First-principles data

Compound & System & Functional & Result \\
\hline
gaseous ZnCl & name: zinc monochloride & ωB97M-V//ωB97X-D3(BJ) & Zn 4s share of the extra electron's orbital in the relaxed anion 68 %; Cl 3p share of the extra electron's orbital in the relaxed anion 24 %; share of the extra electron's orbital in the relaxed anion that lies outside the free atoms' occupied shells 7 %; root-mean-square radius of the extra electron's orbital in the relaxed anion 2.1 Å \\
gaseous ZnCl(OAc) & name: (acetato)chlorozinc & ωB97M-V//ωB97X-D3(BJ) & Zn 4s share of the extra electron's orbital in the relaxed anion 58 %; Cl 3p share of the extra electron's orbital in the relaxed anion 11 %; O 2p share of the extra electron's orbital in the relaxed anion 8 %; share of the extra electron's orbital in the relaxed anion that lies outside the free atoms' occupied shells 20 %; root-mean-square radius of the extra electron's orbital in the relaxed anion 2.0 Å \\